Crystal  Symmetry  Functional  Density of states within about 0.4 eV of the Fermi level [states/eV per atom]
TaPt3S4Se4  P3m1  MS1  0.179